Calculated properties

Formula, Space group, System, Theory, Remark, Result, measured
(010) Li₃AuS₂ surface, #72, 11.2 Å film, GGA-PBEsol, -, mean nearest-neighbour distance 2.382 Å; height difference between the highest and lowest nuclei in the film 9.938 Å; smallest interatomic separation 2.324 Å, -
stannic oxide, -, "indium substituting for tin in a sheet, 25% In", GGA-PBE, -, theoretical widest gap in the density of states around EF 2.563 eV; theoretical gap between the highest occupied and lowest unoccupied levels 0.000 eV, -
(010) FeNiSi₂ surface, #31, 5.3 Å film, MACE-MPA-0 (machine-learned potential), -, surface energy per unit area 2.46 J m⁻², -
YPd₃N₂I₂, #9, "bromine substituting for iodine (3-fold site), 1 in 8", r2SCAN+rVV10, -, electronic density of states near the Fermi level (within about 0.4 eV) 0.350 states/eV per atom, -
(112̄0) δ′-niobium mononitride surface, #194, 6.0 Å film, GGA-PBE, -, workfunction 3.83 eV, NbN (phase not stated): work function = 3.92 eV
lithium chloride, #71, "neutral chlorine vacancy defect, under +1.5% of biaxial strain in the (110) plane, 54-atom cell", GGA-PBE, -, total magnetic moment per cell 1 μ_B; maximum spin magnetic moment on a single atom 0.014 μ_B, -
cubic aluminium phosphide, -, -, GGA-PBEsol, -, cell parameter a 5.469 Å; crystallographic density Dx 2.353 g cm⁻³; mean nearest-neighbour distance 2.368 Å; mean separation ⟨d⟩ between aluminum and its 4 closest neighbors 2.368 Å, "a = 5.463 Å (cubic), density = 2.36 g/cm³ (sphalerite, X-ray density)"
ScCu2InO4, P-3m1, -, HSE06, -, theoretical band-gap energy 2.25 eV, -
SnSb2Te4, R-3m, "sheet, 2 layers", r2SCAN+rVV10, -, theoretical band-gap energy 0.44 eV, -
half-Heusler LiCdAs, F-43m, -, GGA-PBE, -, mean atomic volume 21.1 Å^3/atom, -
(101̄0) hafnium indium carbide MAX phase surface, #194, 14.4 Å film, vdW-DF-cx, doubtful: it includes the strain energy of another functional's geometry, surface energy per unit area 2.80 J m⁻², -
(112̄0) Cd₅SSe₂Te₂ surface, #160, 8.9 Å film, PW91, -, theoretical band-gap energy 1.45 eV, -
Pt₂STeSe₂, #156, -, PBE+D3(BJ), -, mean atomic volume 20.0 Å^3/atom, -
Co3Au, Pm-3m, "(111) surface, 6.3 Å film", GGA-PBE, doubtful, DOS spin polarization near EF -77.91 %, -
(100) LaMnAs surface, #129, 4.0 Å film, GGA-PBE, -, net magnetic moment μ 0.31 Bohr magnetons per atom, -
(100) SnSiO₄ surface, #113, 8.9 Å film, GGA-PBEsol, -, E_vac − E_VBM 7.69 eV, -